DFT results

formula & symmetry & case & observed & functional & remark & result \\
\hline
lithium scandate & I4$_1$/amd & - & - & a calculation of effective masses (r2SCAN on HSE06's structure, without spin-orbit coupling) & - & depth of the highest opposite-spin valence state below the valence band maximum 0.00 eV \\
Ca4 Li2 O9 Si2 & I-42m & - & - & DD-r2SCANH & - & DD-r2SCANH minimum direct gap minus fundamental gap 0.00 eV \\
ε-iron carbide & - & - & Fe3C (cementite, Pnma): density = 7.694 g/cm³ & DFT (r2SCAN) & - & crystallographic density D$_x$ 7.33 g/cm^3; E$_{compound}$ − E$_{competing}$ phases 149 meV/atom; cohesive energy per atom 5.25 eV/atom; electronic DOS g(E$_F$) 0.57 per eV per atom \\
Cd2 Mg2 Sr1 & I4/mmm & - & - & r2SCAN+rVV10, for the best-conducting or the mean polarisation & - & lowest plasmon energy (best-conducting or mean polarization) 8.74 eV \\
YNbGeH & I4/mmm & - & - & DFT (PBEsol) & - & bulk resistivity at room temperature 18.4 micro-ohm cm \\
K2 La1 O4 Y1 & C2/m & - & - & DFT (r2SCAN) & without LO-TO splitting & maximum zone-center phonon frequency (no LO-TO splitting) 476 cm^-1 \\
B2 Bi2 O8 Th1 & R-3m & - & - & r2SCAN+rVV10 & - & calculated smallest direct band-gap energy E$_g$,dir 3.70 eV \\
Al2 As4 Ga3 Sb1 & Cm & - & - & an optimally tuned hybrid (PBE-based) & - & tuned fraction of short-range exact exchange 26.1 %; ⟨r²⟩ − ⟨r⟩² of the Wannier function used for tuning 4.21 Å² \\
Ca3 Te4 Y1 & Pm-3m & wavelength: 633, thickness: 10 & - & r2SCAN, for the best-conducting or the mean polarisation & - & lowest plasmon energy (best-conducting or mean polarization) 1.33 eV \\
NaSb & Cmcm & - & NaSb (monoclinic, P21/c): density = 4.03 g/cm³ (calculated from crystal structure) & r2SCAN+rVV10 & - & crystallographic density D$_x$ 4.07 g/cm^3; E$_{compound}$ − E$_{competing}$ phases 47 meV/atom; cohesive energy per atom 2.35 eV/atom; electronic DOS g(E$_F$) 0.23 per eV per atom \\
RbYO2 & R-3m & - & - & hybrid DFT (HSE06) & - & calculated smallest direct band-gap energy E$_g$,dir 5.33 eV; crystallographic density D$_x$ 5.02 g/cm^3; E$_{compound}$ − E$_{competing}$ phases -96 meV/atom \\
LiNiSb & P-3m1 & - & - & DFT (PBEsol) & - & cell volume per atom 16.4 A^3/atom \\